Calculated properties

Q: What does DFT-r2SCAN give for a neutral Al vacancy (12-fold site) in PdAl6Ge2 (P31m) (27-atom cell)?
A: The near-Fermi-level density of states (DOS, window half-width ≈ 0.4 eV) is 0.233 states/eV per atom.

Q: What does AM05 give for W11NbTa4 (No. 115)?
A: The near-Fermi-level density of states (DOS, window half-width ≈ 0.4 eV) is 0.479 states/eV per atom.

Task: estimate the r²SCAN+SOC result for Br substituting for B (6-fold site) in Ru2B3 (P63/mmc) (1 in 24).
Answer: near-Fermi-level density of states (DOS, window half-width ≈ 0.4 eV) 0.346 states/eV per atom

Task: estimate the DFT-HSE06 result for SnAg2La5 (No. 140).
Answer: near-Fermi-level density of states (DOS, window half-width ≈ 0.4 eV) 0.969 states/eV per atom

Q: What does HSEsol give for Mn substituting for Fe in Sc2Fe3Ir (R-3m) (1 in 12)?
A: The near-Fermi-level density of states (DOS, window half-width ≈ 0.4 eV) is 0.309 states/eV per atom, the spin polarization P close to the Fermi level is -18.77 %, the total magnetic moment per cell is 27.31 Bohr magnetons and the maximum local spin moment is 3.346 Bohr magnetons.

Q: What does DFT-PBEsol give for Cr-site Mn in Fe2CrCSn (No. 123) (16.7% Mn doping)?
A: The near-Fermi-level density of states (DOS, window half-width ≈ 0.4 eV) is 0.926 states/eV per atom, the spin polarization P close to the Fermi level is -20.97 %, the total magnetic moment per cell is 17.53 Bohr magnetons and the maximum local spin moment is 1.515 Bohr magnetons.

Task: estimate the HSEsol result for Pd5YTe (No. 123).
Answer: near-Fermi-level density of states (DOS, window half-width ≈ 0.4 eV) 0.271 states/eV per atom

Q: What does r²SCAN+SOC give for Hf-site Sc in AlGa2Hf2 (No. 127) (1 out of 16)?
A: The near-Fermi-level density of states (DOS, window half-width ≈ 0.4 eV) is 0.388 states/eV per atom.

Task: estimate the DFT-r2SCAN result for Ru-site Ag in Ru2LaBaGe2 (No. 99) (1 out of 8).
Answer: near-Fermi-level density of states (DOS, window half-width ≈ 0.4 eV) 0.652 states/eV per atom

Q: What does r²SCAN+SOC give for a neutral As-on-In antisite (site 2 of 3) in AlIn3N3As (No. 156) (32-site supercell)?
A: The near-Fermi-level density of states (DOS, window half-width ≈ 0.4 eV) is 0.077 states/eV per atom.

Task: estimate the DFT-r2SCAN result for Fe6CoNi (R-3m).
Answer: near-Fermi-level density of states (DOS, window half-width ≈ 0.4 eV) 0.463 states/eV per atom, spin polarization P close to the Fermi level -39.01 % and maximum local spin moment 2.985 Bohr magnetons

Q: What does HSE12 give for dizirconium silicide (No. 140)?
A: The near-Fermi-level density of states (DOS, window half-width ≈ 0.4 eV) is 0.331 states/eV per atom.

Q: What does DFT-r2SCAN give for ScIrCoB2 (I-4m2)?
A: The near-Fermi-level density of states (DOS, window half-width ≈ 0.4 eV) is 0.435 states/eV per atom.

Q: What does DFT-r2SCAN give for Ga4Ir2Mn (No. 12)?
A: The near-Fermi-level density of states (DOS, window half-width ≈ 0.4 eV) is 0.273 states/eV per atom, the spin polarization P close to the Fermi level is -22.25 % and the maximum local spin moment is 3.713 Bohr magnetons.

Q: What does PBEsol+SOC give for La substituting for Y in Y3Sc2Sb3 (P63/mcm) (16.7% La)?
A: The near-Fermi-level density of states (DOS, window half-width ≈ 0.4 eV) is 0.897 states/eV per atom.

Q: What does DFT (LDA) give for Cu7Ag (No. 10)?
A: The near-Fermi-level density of states (DOS, window half-width ≈ 0.4 eV) is 0.280 states/eV per atom.

Q: What does GFN1-xTB (tight binding) give for a neutral Si-on-C antisite in SnSi4CGe4 (No. 119) (50-site supercell)?
A: The near-Fermi-level density of states (DOS, window half-width ≈ 0.4 eV) is 0.169 states/eV per atom.

Task: estimate the DFT (LDA) result for Y8NSe3S3 (No. 166).
Answer: near-Fermi-level density of states (DOS, window half-width ≈ 0.4 eV) 0.409 states/eV per atom

Task: estimate the DFT-r2SCAN result for a neutral S-on-Se antisite in ordered ScSe0.8S0.2 (No. 87) (30-site supercell) (remark: doubtful: the average over energy may be far from the value at the Fermi level itself, and can even change the other way).
Answer: near-Fermi-level density of states (DOS, window half-width ≈ 0.4 eV) 0.496 states/eV per atom

Q: What does DFT-r2SCAN give for Cu-site Co (next to 4 Cu, 2 Ge and 6 Zn) in Zn5Cu6Ge (No. 10) (1 out of 12) (remark: doubtful: the cells may differ in a second way, such as a distortion that only some of them made, so their differences needn't come from the stated change)?
A: The near-Fermi-level density of states (DOS, window half-width ≈ 0.4 eV) is 0.270 states/eV per atom.

Task: estimate the r²SCAN+SOC result for neutral interstitial Hf in Pt3HfY2Si4 (No. 115) (30-site supercell).
Answer: near-Fermi-level density of states (DOS, window half-width ≈ 0.4 eV) 0.404 states/eV per atom

Q: What does DFT-HSE06 give for Sn-site As in Cr3Si-type SnMo3 (25% As doping)?
A: The near-Fermi-level density of states (DOS, window half-width ≈ 0.4 eV) is 0.413 states/eV per atom.

Q: What does GAM give for a neutral S vacancy (next to 1 Ag and 3 Ti) in Ti3Ag3S8 (R-3m) (28-atom cell) (remark: doubtful: the average over energy may be far from the value at the Fermi level itself, and can even change the other way)?
A: The near-Fermi-level density of states (DOS, window half-width ≈ 0.4 eV) is 0.490 states/eV per atom.

Task: estimate the rev-vdW-DF2 result for Sb-site As in Nb5Ge2Sb (No. 69) (1 out of 4).
Answer: near-Fermi-level density of states (DOS, window half-width ≈ 0.4 eV) 0.580 states/eV per atom